Simulation summary

Pd2Ni2SiGe3 [Pm]; GGA-PBEsol; formation energy per atom: -0.46 eV per atom
MoPtSi [F-43m]; LDA; formation energy per atom: 0.05 eV per atom
Al2NP [P-6m2]; r²SCAN (remark: doubtful: it includes the strain energy of another functional's geometry); formation energy per atom: -0.06 eV per atom
RbAgO [P4/nmm]; GGA-PBEsol; formation energy per atom: -0.26 eV per atom
CsCl-type LiAg [Pm-3m]; r²SCAN; formation energy per atom: -0.16 eV per atom
Mg4Zn3O7 [R-3m], R-3m order with 29% unlike pairs; GGA-PBE; formation energy per atom: -2.11 eV per atom
skippenite (Bi2Se2Te); rev-vdW-DF2; formation energy per atom: -0.30 eV per atom [experiment: formation enthalpy -128 kJ/mol]
half-Heusler HfPtGe; PET-OMat-S+D3(BJ) (machine-learned potential); formation energy per atom: -0.95 eV per atom
Ag3CuCl4 [R-3m]; PET-OMAD-S (machine-learned potential); formation energy per atom: -0.37 eV per atom
Ba2ZrMnO6 [P4/mmm]; GGA-PBE (remark: not the ground state); formation energy per atom: -2.73 eV per atom
CaMgF4 [Pmn2_1]; PBE+D3; formation energy per atom: -3.81 eV per atom
La4Mn3FeSi4 [Pmm2]; PW91 (remark: doubtful: it includes the strain energy of another functional's geometry); formation energy per atom: -0.51 eV per atom
CdMnTe2 [I-42d]; GGA-PBEsol (remark: not the ground state); formation energy per atom: -0.14 eV per atom
Pd4GeSi3 [Pm]; GGA-PBE; formation energy per atom: -0.51 eV per atom
Cd5SSe4 [R3m]; GGA-PBE (remark: doubtful: it includes the strain energy of another functional's geometry); formation energy per atom: -0.63 eV per atom
SnGeTe2 [Cm]; r²SCAN; formation energy per atom: -0.14 eV per atom
Pd5CuSn2 [Pmm2]; GGA-PBEsol; formation energy per atom: -0.47 eV per atom
TaSiC2 [P3m1]; MACE-MPA-0 (machine-learned potential); formation energy per atom: 0.03 eV per atom
NaAg2PS4 [P-42_1m]; MACE-MPA-0+D3(BJ) (machine-learned potential); formation energy per atom: -0.45 eV per atom
Ta2NbN3 [P-6]; LDA; formation energy per atom: -1.57 eV per atom
HgZnS2 [Cm]; WC (remark: doubtful: it includes the strain energy of another functional's geometry); formation energy per atom: -0.48 eV per atom
Sn2FeH6 [Fm-3m]; r²SCAN (remark: doubtful: it includes the strain energy of another functional's geometry); formation energy per atom: 0.36 eV per atom
InGa2AlSb4 [Pm]; PET-OMAD-S (machine-learned potential); formation energy per atom: -0.10 eV per atom
PbSiGe2 [P3m1]; GGA-PBE; formation energy per atom: 0.26 eV per atom
Sc3InO6 [Pc]; LDA (remark: doubtful: it includes the strain energy of another functional's geometry); formation energy per atom: -3.35 eV per atom
GaAlTe3 [Cm]; PBEsol+D3 (remark: doubtful: it includes the strain energy of another functional's geometry); formation energy per atom: -0.26 eV per atom
double perovskite Cs2AgInBr6 [Fm-3m]; PBE+D3(BJ); formation energy per atom: -1.52 eV per atom
PdN6H12O4 [C2/m]; rev-vdW-DF2; formation energy per atom: -0.36 eV per atom
TiTa5C6 [P-3m1]; r²SCAN; formation energy per atom: -0.81 eV per atom
Ga2BiI [P3m1]; PET-MAD-S 1.6 (machine-learned potential) (remark: doubtful: it includes the strain energy of another functional's geometry); formation energy per atom: -0.04 eV per atom
Pb2TiHfO6 [P4/mmm]; GGA-PBE; formation energy per atom: -2.35 eV per atom
ScBa2TaO6 [P4/mmm], P4/mmm configuration, 67% heteroatomic pairs; GGA-PBEsol; formation energy per atom: -3.31 eV per atom